monoclinic HfO2(-111) hydroxylated to 2.3 bridged and 2.3 terminal OH groups/nm², O atom (bonded to C; O-C 1.14 Å; one of 2 alike) of intact adsorbed Cr(CO)6, θ = 0.76 nm⁻² by r2SCAN+rVV10 (remark: a bond of the surface opens) -> height above the adsorbate-free surface's top heavy atom 4.0 Å
hydroxylated α-Al2O3(0001) surface with 15.3 bridging OH groups per nm², C atom (in C5O5W; bonded to O and W; C-O 1.15 Å, C-W 2.04 Å; one of 4 alike) of the adsorbed product of the step W(CO)6 → W(CO)5* + CO, θ = 0.73 nm⁻² by r2SCAN+rVV10 (remark: the product may have lower forms) -> height above the adsorbate-free surface's top heavy atom 2.6 Å
Si(100)-(2×1), with one F on each dimer atom, Cl atom (bonded to Ta; Cl-Ta 2.37 Å; one of 4 alike) of intact adsorbed TaCl5, coverage 0.85 per nm² by r2SCAN+rVV10 -> height above the adsorbate-free surface's top heavy atom 0.1 Å
bare β-Ga2O3 (010) surface, F atom (in F4Mo; bonded to Mo; F-Mo 1.82 Å) of reacted MoF6 (split into F4Mo (on Ga and O) and 2 × F (on Ga)), θ = 0.73 nm⁻² by r2SCAN+rVV10 (remark: the surface is metastable, as it has a lower form; other products may be lower) -> height above the adsorbate-free surface's top heavy atom 2.0 Å
clean NiSi(010) surface (indexed in Pnma with b as the shortest axis), Si atom (bonded to 2 H and 2 N, and to 2 Ni of the surface) of intact adsorbed SiH2(NEt2)2, θ = 0.44 nm⁻² by r2SCAN+rVV10 (remark: the thin slab distorts; the surface is metastable, as it has a lower form) -> height above the adsorbate-free surface's top heavy atom 2.0 Å
bare Cu(111) surface, Cl atom (bonded to Al, and to Cu of the surface; Cl-Al 2.17 Å, Cl-surface Cu 2.56 Å; one of 2 alike) of intact adsorbed Al2Cl6, θ = 1.14 nm⁻² by r2SCAN+rVV10 (remark: partly dissociated, with a bond stretched by over 18%; at best metastable, as a reacted form is lower) -> height above the adsorbate-free surface's top heavy atom 2.5 Å
bare β-Si3N4 (0001) surface, O atom (in C12H9Co2O6; bonded to C, and to Si of the surface; O-C 1.32 Å, O-surface Si 1.69 Å; one of 2 alike) of reacted dicobalt hexacarbonyl tert-butylacetylene (split into C12H9Co2O6 (on N and Si) and H (on N)), θ = 0.67 nm⁻² by r2SCAN+rVV10 (remark: the surface is metastable, as it has a lower form; other products may be lower) -> height above the adsorbate-free surface's top heavy atom 0.9 Å
zb-ZnS(110) with one H2S per outermost Zn, 1/3 dissociated into SH + H, Cl atom (in Cl4Hf; bonded to Hf; Cl-Hf 2.37 Å) of reacted HfCl4 (turned into Cl4H2HfS (with H2S from the slab, on S and Zn)), θ = 0.82 nm⁻² by r2SCAN+rVV10 (remark: the surface is metastable, as it has a lower form; other products may be lower) -> height above the adsorbate-free surface's top heavy atom 1.5 Å